Calculated properties

Mn11Sb8 (Pnma) by r2SCAN → largest atom-resolved magnetic moment 4.12 μ_B, saturation magnetisation μ_0M_s 0.00 T, magnitude of the spin polarisation of the Fermi-level density of states 0.00 %, energy advantage of parallel spin alignment over the best alternative arrangement -15 meV per magnetic atom